Calculated properties

[r²SCAN] CaY₄ReIr₂AlH₂₄(11-20) slab in R3m: surface formation energy = 0.7 J m-2